First-principles data

Within r²SCAN on HSE06 geometries, a complex of Al incorporated on the Hf sublattice and Al incorporated on the Hf sublattice in ferroelectric orthorhombic HfO2 (charge -1, spin 1/2, about C1 symmetry, nucleus: O with 1 Al at 1.87 Å and 2 Hf at 2.15 to 2.26 Å, 2.85 Å from the atom with the most spin) (remark: this charge is never the stable one; the electron may be partly the host's own) is found to have an e²qQ/h for ¹⁷O of 2.46 MHz and a N↑ − N↓ in the atom's Voronoi cell of 0.040 electrons.